W$_{3}$S$_{2}$Te$_{2}$Se$_{2}$ (#44)
functional: r2SCAN+rVV10
energy of mixing ΔE$_{mix}$ (reference states: W$_{3}$S$_{2}$Se$_{4}$ and W$_{3}$S$_{2}$Te$_{4}$, both in space group P$\bar{6}$m2): -1.154 meV atom⁻¹